Simulation summary

## a-InGaO (In:Ga = 3:1), In atom (neighbours O at 2.11, 2.14, 2.27, 2.28 and 2.37 Å; H at 1.84 Å; nearest metal Ga at 3.30 Å; 1.84 Å from the defect) at interstitial H (charge -1; as H on metal; nearest metals In at 1.8 Å, In at 2.1 Å, In at 2.8 Å, In at 2.9 Å and In at 3.5 Å)
LAK on r2SCAN geometries results
remark: such values missed their lab check, which had only other elements; a learned potential made the glass; usually not the lowest form at this charge; the sign means little, as η is near 1
quadrupole coupling C_Q of ¹¹⁵In: 239 MHz
field-gradient asymmetry η: 0.92

## amorphous InGaZnO_x (In/Ga/Zn molar ratio 4/1/1), In atom (neighbours O at 2.13, 2.14, 2.14, 2.23 and 2.27 Å; nearest metal Ga at 3.02 Å; 2.33 Å from the defect) at an O vacancy (charge +2; the missing O was bonded to 2 In and 1 Ga; nearest metals In at 2.3 Å, Ga at 2.6 Å, In at 2.8 Å, Zn at 3.0 Å and In at 3.8 Å)
LAK on r2SCAN geometries results
remark: such values missed their lab check, which had only other elements; a learned potential made the glass
quadrupole coupling C_Q of ¹¹⁵In: 302 MHz
field-gradient asymmetry η: 0.32

## amorphous InGaZnO_x (In/Ga/Zn molar ratio 10/1/1), In atom (bonded to 4 O; 3.43 Å from the defect) at an O vacancy (charge +2; the missing O was bonded to 2 In and 2 Zn; nearest metals Zn at 2.2 Å, In at 2.3 Å, In at 2.5 Å, Zn at 2.5 Å and In at 3.4 Å)
LAK on r2SCAN geometries results
remark: such values missed their lab check, which had only other elements; a learned potential made the glass
quadrupole coupling C_Q of ¹¹⁵In: -279 MHz

## amorphous InGaZnO_x (In/Ga/Zn molar ratio 4/2/3), In atom (bonded to 5 O; 3.54 Å from the defect) at an O vacancy (charge 0; the missing O was bonded to 1 In, 1 Ga and 1 Zn; nearest metals Ga at 1.7 Å, Zn at 1.9 Å, In at 2.4 Å, Zn at 3.0 Å and Zn at 3.5 Å)
LAK on r2SCAN geometries results
remark: such values missed their lab check, which had only other elements; a learned potential made the glass
quadrupole coupling C_Q of ¹¹⁵In: -161 MHz

## amorphous In-Ga oxide (In:Ga = 1:1), In atom (with a share of the trapped electrons; neighbours O at 2.13, 2.19 and 2.28 Å; nearest metal Ga at 3.42 Å; 2.4 Å from the defect) at interstitial H (charge -1; as a hydroxyl; nearest metals In at 2.4 Å, Ga at 2.4 Å, Ga at 2.5 Å, Ga at 2.8 Å and Ga at 3.1 Å)
LAK on r2SCAN geometries results
remark: such values missed their lab check, which had only other elements; a learned potential made the glass; it may ionize in a larger cell; metals trap two of the electrons, and in HSE06 such forms are almost never as stable as charge +1
quadrupole coupling C_Q of ¹¹⁵In: -308 MHz
field-gradient asymmetry η: 0.21

## a-InGaO (In:Ga = 2:1), In atom (bonded to 6 O; 3.87 Å from the defect) at an O vacancy holding two H (charge +2; as one H on metal and a hydroxyl; the missing O was bonded to 1 In and 2 Ga; nearest metals Ga at 2.0 Å, Ga at 2.1 Å, In at 2.4 Å, In at 3.0 Å and Ga at 3.7 Å)
r2SCAN meta-GGA results
remark: such values missed their lab check, which had only other elements; a learned potential made the glass
quadrupole coupling C_Q of ¹¹⁵In: 198 MHz
field-gradient asymmetry η: 0.76

## a-InZnO (In:Zn = 2:1), In atom (bonded to 5 O; 3.72 Å from the defect) at interstitial H (charge -1; as H on metal; nearest metals In at 1.7 Å, Zn at 1.8 Å, In at 2.1 Å, In at 3.3 Å and In at 3.4 Å)
HSE06 on r2SCAN geometries results
remark: such values missed their lab check, which had only other elements; a learned potential made the glass; usually not the lowest form at this charge
quadrupole coupling C_Q of ¹¹⁵In: -174 MHz

## a-InZnO (In:Zn = 5:1), In atom (bonded to 6 O at 2.07 to 2.39 Å) (the lower in coupling of 2 such), pristine structure from quench run 3
HSE06 on r2SCAN geometries results
remark: such values missed their lab check, which had only other elements; a learned potential made the glass
quadrupole coupling C_Q of ¹¹⁵In: -314 MHz

## InGaZnO₄ with an amorphous structure, In atom (bonded to 6 O; 3.64 Å from the defect) at an O vacancy holding one H (charge -1; as H on metal; the missing O was bonded to 1 In and 2 Ga; nearest metals Ga at 1.7 Å, Ga at 1.8 Å, In at 2.4 Å, Zn at 2.8 Å and Zn at 3.2 Å)
LAK on r2SCAN geometries results
remark: such values missed their lab check, which had only other elements; a learned potential made the glass; metals trap two of the electrons, and in HSE06 such forms are almost never as stable as charge +1
quadrupole coupling C_Q of ¹¹⁵In: -130 MHz

## amorphous In-Ga-Zn oxide (In:Ga:Zn = 1:2:1), In atom (bonded to 6 O; 3.98 Å from the defect) at an O vacancy with one H 2.3 Å away (charge -1; as H on metal; the missing O was bonded to 1 In, 2 Ga and 1 Zn; the metals nearest to the vacant site are Ga at 1.6 Å, In at 1.7 Å, Ga at 2.5 Å, Zn at 2.6 Å and In at 3.7 Å)
HSE06 on r2SCAN geometries results
remark: such values missed their lab check, which had only other elements; a learned potential made the glass; metals trap two of the electrons, and in HSE06 such forms are almost never as stable as charge +1; the sign means little, as η is near 1
quadrupole coupling C_Q of ¹¹⁵In: 297 MHz

## amorphous In-Ga-Zn oxide (In:Ga:Zn = 1:3:2), In atom (with a share of the trapped electrons; neighbours O at 2.17, 2.24, 2.31, 2.40 and 2.61 Å; nearest metal Zn at 2.62 Å; 2.95 Å from the defect) at interstitial H (charge -1; as a hydroxyl; nearest metals Zn at 2.4 Å, Ga at 2.4 Å, In at 2.7 Å, Zn at 2.8 Å and Zn at 2.8 Å)
HSE06 on r2SCAN geometries results
remark: such values missed their lab check, which had only other elements; a learned potential made the glass; metals trap two of the electrons, and in HSE06 such forms are almost never as stable as charge +1
quadrupole coupling C_Q of ¹¹⁵In: -355 MHz
field-gradient asymmetry η: 0.68

## a-InGaO (In:Ga = 1:2), In atom (bonded to 6 O; 3.50 Å from the defect) at interstitial H (charge -1; as H on metal; nearest metals Ga at 1.6 Å, In at 2.5 Å, Ga at 2.7 Å, Ga at 2.8 Å and In at 3.5 Å)
HSE06 on r2SCAN geometries results
remark: such values missed their lab check, which had only other elements; a learned potential made the glass; usually not the lowest form at this charge; includes a lasting rearrangement of the glass
quadrupole coupling C_Q of ¹¹⁵In: -138 MHz

## amorphous InGaZnO_x (In/Ga/Zn molar ratio 2/1/1), In atom (bonded to 6 O at 2.08 to 2.28 Å), pristine structure from quench run 8
r2SCAN meta-GGA results
remark: such values missed their lab check, which had only other elements; a learned potential made the glass
quadrupole coupling C_Q of ¹¹⁵In: 106 MHz
field-gradient asymmetry η: 0.62

## a-InZnO (In:Zn = 1:2), In atom (bonded to 6 O at 2.13 to 2.26 Å), pristine structure from quench run 3
HSE06 on r2SCAN geometries results
remark: such values missed their lab check, which had only other elements; a learned potential made the glass
quadrupole coupling C_Q of ¹¹⁵In: -124 MHz

## amorphous InGaZnO_x (In/Ga/Zn molar ratio 3/1/1), In atom (bonded to 5 O; 3.93 Å from the defect) at an O vacancy (charge 0; the missing O was bonded to 1 In and 2 Ga; nearest metals In at 1.4 Å, Ga at 1.8 Å, Ga at 2.3 Å, In at 3.5 Å and In at 3.5 Å)
LAK on r2SCAN geometries results
remark: such values missed their lab check, which had only other elements; a learned potential made the glass; it may ionize in a larger cell
quadrupole coupling C_Q of ¹¹⁵In: 64 MHz

## amorphous In-Ga-Zn oxide (In:Ga:Zn = 2:3:1), In atom (bonded to 5 O; to 6 O without the defect; 2.02 Å from the defect) at an O vacancy (charge +2; the missing O was bonded to 1 In, 2 Ga and 1 Zn; nearest metals In at 2.0 Å, Ga at 2.0 Å, Zn at 2.2 Å, Ga at 2.4 Å and Ga at 3.4 Å)
HSE06 on r2SCAN geometries results
remark: such values missed their lab check, which had only other elements; a learned potential made the glass; includes a lasting rearrangement of the glass; the sign means little, as η is near 1
quadrupole coupling C_Q of ¹¹⁵In: 121 MHz

## In₂O₃ with an amorphous structure, In atom (bonded to 5 O at 2.04 to 2.22 Å), pristine structure from quench run 7
r2SCAN meta-GGA results
remark: such values missed their lab check, which had only other elements; a learned potential made the glass
quadrupole coupling C_Q of ¹¹⁵In: -168 MHz
field-gradient asymmetry η: 0.57

## amorphous In-Ga-Zn oxide (In:Ga:Zn = 2:1:2), In atom (bonded to 5 O; to 4 O without the defect; 2.52 Å from the defect) at interstitial H (charge -1; as a hydroxyl; nearest metals Zn at 2.4 Å, In at 2.5 Å, Zn at 2.7 Å, In at 2.9 Å and In at 3.0 Å)
HSE06 on r2SCAN geometries results
remark: such values missed their lab check, which had only other elements; a learned potential made the glass; it may ionize in a larger cell; metals trap two of the electrons, and in HSE06 such forms are almost never as stable as charge +1
quadrupole coupling C_Q of ¹¹⁵In: -154 MHz

## amorphous InGaZnO_x (In/Ga/Zn molar ratio 3/2/1), In atom (bonded to 4 O; to 6 O without the defect; 2.04 Å from the defect) at an O vacancy (charge 0; the missing O was bonded to 2 In and 2 Ga; nearest metals Ga at 1.7 Å, Ga at 1.8 Å, In at 2.0 Å, In at 2.4 Å and In at 3.5 Å)
r2SCAN meta-GGA results
remark: such values missed their lab check, which had only other elements; a learned potential made the glass; includes a lasting rearrangement of the glass; the sign means little, as η is near 1
quadrupole coupling C_Q of ¹¹⁵In: -302 MHz
field-gradient asymmetry η: 0.93

## amorphous InGaZnO_x (In/Ga/Zn molar ratio 2/1/3), In atom (bonded to 6 O; 2.48 Å from the defect) at interstitial H (charge +1; as a hydroxyl; nearest metals In at 2.5 Å, Zn at 2.6 Å, In at 2.6 Å, Zn at 2.7 Å and Zn at 2.8 Å)
r2SCAN meta-GGA results
remark: such values missed their lab check, which had only other elements; a learned potential made the glass
quadrupole coupling C_Q of ¹¹⁵In: -162 MHz
field-gradient asymmetry η: 0.38

## a-InZnO (In:Zn = 1:1), In atom (bonded to 5 O; 3.73 Å from the defect) at interstitial H (charge +1; as a hydroxyl; nearest metals Zn at 2.5 Å, In at 2.6 Å, In at 2.6 Å, In at 2.7 Å and In at 3.1 Å)
HSE06 on r2SCAN geometries results
remark: such values missed their lab check, which had only other elements; a learned potential made the glass; includes a lasting rearrangement of the glass
quadrupole coupling C_Q of ¹¹⁵In: 301 MHz

## amorphous In-Ga oxide (In:Ga = 1:5), In atom (bonded to 6 O at 2.09 to 2.52 Å), defect-free, quenched sample 5
HSE06 on r2SCAN geometries results
remark: such values missed their lab check, which had only other elements; a learned potential made the glass
quadrupole coupling C_Q of ¹¹⁵In: 254 MHz

## amorphous InGaZnO_x (In/Ga/Zn molar ratio 1/4/1), In atom (bonded to 6 O; 3.68 Å from the defect) at an O vacancy holding one H (charge +1; as H on metal; the missing O was bonded to 2 Ga and 1 Zn; nearest metals Ga at 1.9 Å, Ga at 1.9 Å, Zn at 2.3 Å, Zn at 3.6 Å and Zn at 3.7 Å)
LAK on r2SCAN geometries results
remark: such values missed their lab check, which had only other elements; a learned potential made the glass
quadrupole coupling C_Q of ¹¹⁵In: -94 MHz